Crystal	Symmetry	System	Method	Volume [A^3/atom]
AlAsGa3Sb3	Pmm2	-	DFT (LDA)	26.3
AlNbO6Pb2	Fm-3m	-	DFT-PBEsol	12.0
Hf2PtV3	R-3m	[0001] axis strained uniaxially by +0.75%	OFR2	16.0
Ba3In4O9	R-3	-	DFT-r2SCAN	15.4
Au3Pt2	R-3m	biaxially strained by -1% in the (0001) plane	OFR2	16.1
Ni2ScSi2	Fmmm	-	DFT (LDA)	13.2
InPd3	Pm-3m	[110] axis strained uniaxially by -1.6%	mBEEF	15.7
CaLa2RhSr	P4/mmm	-	MACE-MPA-0 (machine-learned potential)	38.0